DFT results

GGA-PBEsol gives Ru₃Sb(111) (Pm3̄m, No. 221) (9.0 Å film) a work function of 4.6 eV.